Calculated properties

amorphous In-Ga-Zn oxide (In:Ga:Zn = 3:1:2), O atom (bonded to 3 In and 1 Ga at 1.85 to 2.42 Å), defect-free, quenched sample 1 by LAK on r2SCAN geometries (remark: such values missed their lab check; a learned potential made the glass) => ¹⁷O C_Q -3.75 MHz
amorphous gallium zinc oxide with an atomic Ga:Zn ratio of 2:1, O atom (bonded to 4 Ga; 3.21 Å from the defect) at interstitial H (charge +1; as a hydroxyl; nearest metals Ga at 2.4 Å, Zn at 2.5 Å, Zn at 2.5 Å, Ga at 2.7 Å and Ga at 2.8 Å) by HSE06 on r2SCAN geometries (remark: such values missed their lab check; a learned potential made the glass) => ¹⁷O C_Q 3.54 MHz
non-crystalline InGaZnO4, O atom (bonded to 2 In and 1 Ga; to 2 In and 2 Ga without the defect; 3.30 Å from the defect) at an O vacancy holding two H (charge 0; as two H on metals; the missing O was bonded to 1 Ga and 3 Zn; nearest metals Zn at 1.7 Å, Zn at 1.9 Å, Zn at 2.5 Å, Ga at 3.1 Å and In at 3.4 Å) by HSE06 on r2SCAN geometries (remark: such values missed their lab check; a learned potential made the glass) => ¹⁷O C_Q 4.67 MHz
amorphous 1:2:1 indium-gallium-zinc oxide, O atom (bonded to 2 Ga and 1 Zn at 1.79 to 2.01 Å), defect-free, quenched sample 3 by HSE06 on r2SCAN geometries (remark: such values missed their lab check; a learned potential made the glass) => ¹⁷O C_Q 5.17 MHz
amorphous 4:2:3 indium-gallium-zinc oxide, O atom (bonded to 2 In and 1 Ga; 2.53 Å from the defect) at an O vacancy holding one H (charge -1; as H on metal; the missing O was bonded to 1 In, 1 Ga and 1 Zn; nearest metals Zn at 1.8 Å, In at 1.8 Å, In at 2.8 Å, In at 2.9 Å and Ga at 3.1 Å) by LAK on r2SCAN geometries (remark: such values missed their lab check; a learned potential made the glass; metals trap two of the electrons, and in HSE06 such forms are almost never as stable as charge +1) => ¹⁷O C_Q 4.46 MHz
amorphous 1:3:2 indium-gallium-zinc oxide, O atom (bonded to 2 In and 2 Ga at 1.83 to 2.30 Å), defect-free, quenched sample 5 by LAK on r2SCAN geometries (remark: such values missed their lab check; a learned potential made the glass) => ¹⁷O C_Q 1.44 MHz
amorphous In-Ga-Zn oxide (In:Ga:Zn = 2:2:1), O atom (bonded to 2 In and 1 Ga at 1.82 to 2.13 Å), defect-free, quenched sample 1 by HSE06 on r2SCAN geometries (remark: such values missed their lab check; a learned potential made the glass) => ¹⁷O C_Q 5.32 MHz
amorphous indium gallium oxide with an atomic In:Ga ratio of 1:1, O atom (bonded to 1 In and 2 Ga at 1.85 to 2.14 Å), defect-free, quenched sample 4 by r2SCAN with semicore states (remark: such values missed their lab check; a learned potential made the glass) => ¹⁷O C_Q 6.23 MHz
amorphous 5:1:6 indium-gallium-zinc oxide, O atom (bonded to 3 In and 1 Zn; 3.35 Å from the defect) at an O vacancy (charge 0; the missing O was bonded to 1 In and 3 Zn; nearest metals In at 1.5 Å, Zn at 1.5 Å, Zn at 2.4 Å, Zn at 2.9 Å and In at 3.5 Å) by HSE06 on r2SCAN geometries (remark: such values missed their lab check; a learned potential made the glass; it may ionize in a larger cell; the sign means little, as η is near 1) => ¹⁷O C_Q 1.60 MHz
amorphous 2:1:1 indium-gallium-zinc oxide, O atom (bonded to 2 Ga and 1 Zn; to 1 In, 2 Ga and 1 Zn without the defect; 1.97 Å from the defect) at interstitial H (charge -1; as a hydroxyl; nearest metals Ga at 2.4 Å, Ga at 2.7 Å, In at 2.7 Å, Ga at 2.8 Å and Ga at 3.1 Å) by r2SCAN meta-GGA (remark: such values missed their lab check; a learned potential made the glass; the structure isn't a minimum in HSE06; it may ionize in a larger cell; metals trap two of the electrons, and in HSE06 such forms are almost never as stable as charge +1) => ¹⁷O C_Q 3.95 MHz, asymmetry ηQ of the quadrupole coupling tensor 0.88
amorphous 3:1:1 indium-gallium-zinc oxide, O atom (bonded to 2 In and 1 Ga; 3.85 Å from the defect) at interstitial H (charge -1; as a hydroxyl; nearest metals In at 2.7 Å, In at 2.7 Å, In at 3.0 Å, In at 3.3 Å and In at 3.5 Å) by HSE06 on r2SCAN geometries (remark: such values missed their lab check; a learned potential made the glass; it may ionize in a larger cell; metals trap two of the electrons, and in HSE06 such forms are almost never as stable as charge +1) => ¹⁷O C_Q 3.57 MHz
amorphous 1:3:6 indium-gallium-zinc oxide, O atom (bonded to 1 In, 1 Ga and 1 Zn; 3.98 Å from the defect) at an O vacancy holding one H (charge -1; as H on metal; the missing O was bonded to 1 Ga and 2 Zn; nearest metals Ga at 1.5 Å, Zn at 1.7 Å, Zn at 1.8 Å, Zn at 2.7 Å and Ga at 3.3 Å) by LAK on r2SCAN geometries (remark: such values missed their lab check; a learned potential made the glass; metals trap two of the electrons, and in HSE06 such forms are almost never as stable as charge +1) => ¹⁷O C_Q 5.08 MHz
amorphous 2:1:3 indium-gallium-zinc oxide, O atom (bonded to 3 In and 1 Zn at 1.98 to 2.25 Å), defect-free, quenched sample 1 by HSE06 on r2SCAN geometries (remark: such values missed their lab check; a learned potential made the glass) => ¹⁷O C_Q 3.18 MHz
amorphous indium gallium oxide with an atomic In:Ga ratio of 2:1, O atom (bonded to 1 In and 2 Ga; 3.93 Å from the defect) at interstitial H (charge -1; as a hydroxyl; nearest metals In at 2.4 Å, In at 2.5 Å, In at 2.6 Å, Ga at 2.8 Å and In at 3.1 Å) by LAK on r2SCAN geometries (remark: such values missed their lab check; a learned potential made the glass; the structure isn't a minimum in HSE06; it may ionize in a larger cell; metals trap two of the electrons, and in HSE06 such forms are almost never as stable as charge +1) => ¹⁷O C_Q 3.88 MHz
amorphous indium zinc oxide with an atomic In:Zn ratio of 2:1, O atom (bonded to 4 In; 3.09 Å from the defect) at interstitial H (charge +1; as a hydroxyl; nearest metals Zn at 2.4 Å, Zn at 2.5 Å, In at 2.6 Å, In at 2.7 Å and In at 2.9 Å) by LAK on r2SCAN geometries (remark: such values missed their lab check; a learned potential made the glass) => ¹⁷O C_Q -2.44 MHz
non-crystalline In2O3, O atom (bonded to 4 In at 2.15 to 2.41 Å), defect-free, quenched sample 2 by r2SCAN with semicore states (remark: such values missed their lab check; a learned potential made the glass) => ¹⁷O C_Q -1.85 MHz
amorphous gallium zinc oxide with an atomic Ga:Zn ratio of 5:1, O atom (neighbours Ga at 1.82 Å (which has 4 O), Ga at 1.91 Å (4 O), Ga at 2.06 Å (6 O); 2.67 Å from the defect) at an O vacancy (charge 0; the missing O was bonded to 3 Ga; nearest metals Ga at 1.6 Å, Ga at 1.6 Å, Ga at 2.3 Å, Ga at 3.3 Å and Ga at 3.7 Å) by HSE06 on r2SCAN geometries (remark: such values missed their lab check; a learned potential made the glass) => ¹⁷O C_Q 5.57 MHz, asymmetry ηQ of the quadrupole coupling tensor 0.37
amorphous gallium zinc oxide with an atomic Ga:Zn ratio of 1:1, O atom (bonded to 2 Ga and 1 Zn; 2.84 Å from the defect) at an O vacancy (charge +2; the missing O was bonded to 2 Ga and 1 Zn; nearest metals Zn at 2.7 Å, Ga at 2.7 Å, Ga at 3.1 Å, Zn at 3.7 Å and Ga at 3.8 Å) by LAK on r2SCAN geometries (remark: such values missed their lab check; a learned potential made the glass) => ¹⁷O C_Q 4.71 MHz
amorphous In-Zn oxide (In:Zn = 1:2), O atom (bonded to 2 In and 2 Zn; 2.71 Å from the defect) at an O vacancy holding two H (charge +2; as one H on metal and a hydroxyl; the missing O was bonded to 2 In and 2 Zn; nearest metals Zn at 2.0 Å, In at 2.1 Å, In at 2.6 Å, Zn at 3.0 Å and Zn at 3.0 Å) by LAK on r2SCAN geometries (remark: such values missed their lab check; a learned potential made the glass) => ¹⁷O C_Q 1.71 MHz
amorphous In-Ga oxide (In:Ga = 3:1), O atom (bonded to 4 In; 2.55 Å from the defect) at interstitial H (charge -1; as a hydroxyl; nearest metals In at 2.6 Å, Ga at 2.6 Å, In at 2.8 Å, In at 2.8 Å and In at 3.1 Å) by HSE06 on r2SCAN geometries (remark: such values missed their lab check; a learned potential made the glass; it may ionize in a larger cell; metals trap two of the electrons, and in HSE06 such forms are almost never as stable as charge +1; includes a lasting rearrangement of the glass) => ¹⁷O C_Q 2.63 MHz
amorphous In-Ga-Zn oxide (In:Ga:Zn = 10:1:1), O atom (bonded to 4 In; 2.99 Å from the defect) at an O vacancy holding two H (charge +2; as one H on metal and a hydroxyl; the missing O was bonded to 2 In, 1 Ga and 1 Zn; nearest metals In at 2.1 Å, Zn at 2.2 Å, In at 2.2 Å, Ga at 2.4 Å and Ga at 3.7 Å) by LAK on r2SCAN geometries (remark: such values missed their lab check; a learned potential made the glass) => ¹⁷O C_Q 1.78 MHz
amorphous In-Ga-Zn oxide (In:Ga:Zn = 4:1:1), O atom (bonded to 2 In and 1 Ga; 2.68 Å from the defect) at an O vacancy (charge +2; the missing O was bonded to 2 In and 2 Ga; nearest metals Ga at 2.2 Å, In at 2.3 Å, In at 2.5 Å, Ga at 2.8 Å and Zn at 3.3 Å) by LAK on r2SCAN geometries (remark: such values missed their lab check; a learned potential made the glass; includes a lasting rearrangement of the glass) => ¹⁷O C_Q 3.06 MHz
amorphous gallium zinc oxide with an atomic Ga:Zn ratio of 1:5, O atom (bonded to 4 Zn; 3.81 Å from the defect) at interstitial H (charge -1; as H on metal; nearest metals Zn at 1.6 Å, Zn at 1.8 Å, Zn at 2.6 Å, Ga at 2.9 Å and Zn at 3.2 Å) by LAK on r2SCAN geometries (remark: such values missed their lab check; a learned potential made the glass; usually not the lowest form at this charge) => ¹⁷O C_Q 2.61 MHz
amorphous 1:1:2 indium-gallium-zinc oxide, O atom (bonded to 1 In and 2 Zn; to 2 In and 2 Zn without the defect; 3.20 Å from the defect) at an O vacancy (charge 0; the missing O was bonded to 1 In and 2 Zn; nearest metals In at 1.8 Å, Zn at 1.8 Å, Zn at 2.2 Å, Zn at 2.8 Å and In at 3.4 Å) by LAK on r2SCAN geometries (remark: such values missed their lab check; a learned potential made the glass) => ¹⁷O C_Q -2.98 MHz